harmonic transition-state theory on r²SCAN+rVV10//rev-vdW-DF2 run on SiHBr₃(a) → SiBr₃(a) + H(a) on the Mo(321) facet (remark: the same calculation in rev-vdW-DF2 missed its lab check on barriers; it probably has a faster way to split; only an estimate, as no saddle converged; a reactant or product has no intact minimum) finished: 300 °C reverse rate constant per site at unit coverages, log10(k/s⁻¹) = -3.2
harmonic transition-state theory on rev-vdW-DF2 run on reaction Ru(EtCp)(dmpd)* + O* → Ru(dmpd)* + cyclo[C(CH2CH3)(O)CHCHCHCH]* on Ru(0001), dmpd: 2,4-dimethylpentadienyl (remark: this method missed its lab check on barriers; a lower path, on which other bonds change too, may exist; only an estimate, as no saddle converged) finished: 300 °C reverse rate constant per site at unit coverages, log10(k/s⁻¹) = -14.3
harmonic transition-state theory on rev-vdW-DF2 run on *Al(CH₃)₃Cl + *Ti(CH₃)Cl₂ → *Ti(CH₃)₂Cl₂ + *Al(CH₃)₂Cl on Al-terminated Al₃Ti(110) (remark: this method missed its lab check on barriers; an adsorbate has partly split; the saddle is only one stage's, and another may be higher; DFT didn't follow the whole path) finished: 300 °C reverse rate constant per site at unit coverages, log10(k/s⁻¹) = 6.2
harmonic transition-state theory on RPBE//rev-vdW-DF2 run on reaction Si2H6* → 2 SiH3* on Si-terminated C54-TiSi2(111) precovered with 4.4 CH3CH(CH3)O per nm², supercell area of 1.36 nm² (remark: the surface itself rearranges; an adsorbed state may be short-lived; the layer has a lower arrangement that the search missed; counts from the reactant's rearranged layer; the top may be too high, as its layer is in a higher form than the reactant's; the search may have missed a lower arrangement of the layer; only an estimate, as no saddle converged) finished: 300 °C reverse rate constant per site at unit coverages, log10(k/s⁻¹) = 11.1
harmonic transition-state theory on optB88-vdW//rev-vdW-DF2 run on the reaction CHOH* → COH* + H* on Si-terminated tetragonal WSi2(112) (remark: the same calculation in rev-vdW-DF2 missed its lab check on barriers) finished: 300 °C reverse rate constant per site at unit coverages, log10(k/s⁻¹) = 3.1
harmonic transition-state theory on rev-vdW-DF2 run on scission of surface-bound Rh(C₂H₄)₂ into surface-bound Rh(C₂H₄) and C₂H₄ on Rh(211) (remark: this method missed its lab check on barriers; the barrier may be too low, as DFT didn't follow the whole path; an earlier saddle may be higher) finished: 300 °C reverse rate constant per site at unit coverages, log10(k/s⁻¹) = 5.3
harmonic transition-state theory on RPBE//rev-vdW-DF2 run on elementary step Al(C₂H₅)₂* + TiI₄* → Al(C₂H₅)₂I* + TiI₃* on the Al-terminated (110) surface of γ-TiAl (remark: the saddle has no imaginary mode on a rigid slab; may include the slab's own magnetism; the program warned about an electronic state; close to its periodic image, so may depend on the cell's size; a reactant or product has no intact minimum) finished: 300 °C reverse rate constant per site at unit coverages, log10(k/s⁻¹) = 10.8
harmonic transition-state theory on RPBE//rev-vdW-DF2 run on the reaction NH3* → NH2* + H* on Mo/N-terminated β-Mo2N(001) finished: 300 °C reverse rate constant per site at unit coverages, log10(k/s⁻¹) = 2.4, base-10 logarithm of the reactive sticking coefficient at 300 °C = -6.2
harmonic transition-state theory on rev-vdW-DF2 run on reaction Cu(C2H5)* + H* → Cu* + C2H6* on Al-terminated θ-CuAl2(001) (remark: this method missed its lab check on barriers; the surface itself rearranges) finished: 300 °C reverse rate constant per site at unit coverages, log10(k/s⁻¹) = 3.4
harmonic transition-state theory on RPBE//rev-vdW-DF2 run on reaction Ru(C6H6)(chd)* → Ru(chd)* + C6H6* on Al-terminated RuAl(100), chd: 1,3-cyclohexadiene (remark: only an estimate, as no saddle converged) finished: 300 °C reverse rate constant per site at unit coverages, log10(k/s⁻¹) = -16.6, base-10 logarithm of the reactive sticking coefficient at 300 °C = -20.4
harmonic transition-state theory on r²SCAN+rVV10//rev-vdW-DF2 run on SiF₂I₂(ads) → SiFI₂(ads) + F(ads) on hexagonal MoSi₂(101̄1) (Si termination) (remark: the same calculation in rev-vdW-DF2 missed its lab check on barriers; an adsorbate has partly split) finished: 300 °C reverse rate constant per site at unit coverages, log10(k/s⁻¹) = -1.5
harmonic transition-state theory on RPBE//rev-vdW-DF2 run on SiF₃CH₃(a) → SiF₂CH₃(a) + F(a) on the Ir(111) facet finished: 300 °C reverse rate constant per site at unit coverages, log10(k/s⁻¹) = 8.0, base-10 logarithm of the reactive sticking coefficient at 300 °C = -18.4